crystal & symmetry & system & functional & remark & result \\
\hline
bixbyite In$_{2}$O$_{3}$ & - & Li-for-In substitution, charge -1, spin 1/2, on the In site with 6 O at a mean 2.19 Å, about C1 symmetry, nucleus: In with 6 O at 2.09 to 2.28 Å, 2.28 Å from the atom with the most spin & DFT-HSE06 & this charge is never the stable one & C$_{Q}$(¹¹⁵In) 184 MHz; EFG asymmetry parameter η 0.72; atomic spin population (Voronoi partitioning) -0.005 electrons; s contribution to the site's PAW-sphere spin magnetisation -0.002 electrons; p-projected spin magnetization within the atom's PAW sphere -0.005 electrons; d contribution to the site's PAW-sphere spin magnetisation -0.001 electrons \\
indium gallium zinc oxide InGaZnO$_{4}$ & P2/m, no. 10 & Ir-for-Ga substitution, Ga and Zn ordered in rows, charge +3, spin 1/2, about Cs symmetry, nucleus: In with 6 O at 2.15 to 2.23 Å, 4.87 Å from the atom with the most spin & DD-PBE0 on HSE06 geometries & - & C$_{Q}$(¹¹⁵In) 187 MHz; atomic spin population (Voronoi partitioning) 0.000 electrons \\